First-principles data

Calculations on the orthorhombic GeS₂ (100) surface [Ibam] with r²SCAN yield a surface energy σ of 0.04 J m⁻². With r²SCAN, we obtain for the (100) facet of orthorhombic Lu₂Hf₃ intermetallic [Cmcm] a surface energy σ of 0.97 J m⁻². Calculations on the (110) facet of tetragonal CdBe₃Se₄ (cadmium beryllium selenide) [I4̄2m] with r2SCAN+rVV10 yield a surface energy σ of 0.60 J m⁻². Calculations on the (103) facet of tetragonal BaLa₂CdSe₅ (barium lanthanum cadmium selenide) [I4/mcm] with r2SCAN+rVV10 yield a surface energy σ of 0.69 J m⁻². Calculations on the (118) surface of Ga2Te3 [I-4] with r2SCAN+rVV10 yield a surface energy σ of 0.42 J m⁻². Calculations on the (001) surface of PbCd2Te4 [I-42m] with r2SCAN+rVV10 yield a surface energy σ of 0.29 J m⁻². With r2SCAN+rVV10, we obtain for the triclinic PbNd₃Sb₄Se₄S₈ (201̄) surface [P1] a surface energy σ of 0.53 J m⁻². Calculations on the (101̄2) facet of hexagonal TiNb₁₀VB₂₄ (titanium niobium vanadium boride) [P6̄m2] with r²SCAN yield a surface energy σ of 2.41 J m⁻². Calculations on the cubic perovskite BaNbO₃ (310) surface [Pm3̄m] with r²SCAN yield a surface energy σ of 1.46 J m⁻². With r²SCAN, we obtain for the (203) facet of orthorhombic ScZr₂N₃ (scandium zirconium nitride) [Pnma] a surface energy σ of 1.57 J m⁻². Calculations on the monoclinic Hf₄HgCd₂TlN₂ (001) surface [C2/m] with DFT-LDA yield a surface energy σ of 0.91 J m⁻². Calculations on the (001) surface of BaSiTeSe2 [Pnma] with r²SCAN yield a surface energy σ of 0.25 J m⁻².